First-principles data

ZnMo2F8 [P-1, triclinic] by r2SCAN+U → net magnetization 0.00 Bohr magnetons per atom
LiAgSn2Si3As6 [I222, orthorhombic] by hybrid DFT (HSE06) → calculated band gap 0.81 eV